DFT results

When the (20-1) surface of LiSrLa3ZnSb2O12 (space group P21) is calculated with r2SCAN, the surface energy per unit area is 1.1 J m⁻².
When the (100) monoclinic SrAl2O4 surface (space group C2, #5) is calculated with r2SCAN, the surface energy per unit area is 1.5 J m⁻².
When the (001) tetragonal Y5Ru4Te5 surface (space group P4/n, #85) is calculated with r2SCAN+rVV10, the surface energy per unit area is 0.8 J m⁻².
When the (10-10) surface of KLa2Te3 (space group P63/mmc) is calculated with r2SCAN+rVV10, the surface energy per unit area is 0.6 J m⁻².
When the (102) tetragonal Ag2PbBeS4 surface (space group I-4, #82) is calculated with r2SCAN+rVV10 (remark: perhaps lowered by a distortion), the surface energy per unit area is 0.6 J m⁻².
When the (103) surface of Zn2GeTe4 (space group I-4) is calculated with r2SCAN, the surface energy per unit area is 0.4 J m⁻².
We ran r2SCAN+rVV10 on the (100) monoclinic La4LuON4 surface (space group C2/m, #12) and found that its surface energy per unit area is 1.2 J m⁻².
When the (01-15) surface of YAuS2 (space group R-3m) is calculated with r2SCAN+rVV10, the surface energy per unit area is 0.6 J m⁻².
When the (100) tetragonal Gd5IrTe4 surface (space group I4/m, #87) is calculated with r2SCAN+rVV10, the surface energy per unit area is 0.8 J m⁻².
We ran r2SCAN+rVV10 on the (100) surface of Tb2CdTe4 (space group Fd-3m) and found that its surface energy per unit area is 0.6 J m⁻².
When the (11-22) hexagonal Ba3SrGe2 surface (space group P-62m, #189) is calculated with r2SCAN, the surface energy per unit area is 0.5 J m⁻².
When the (110) cubic Ca3SiO surface (space group Pm-3m, #221) is calculated with r2SCAN+rVV10, the surface energy per unit area is 1.0 J m⁻².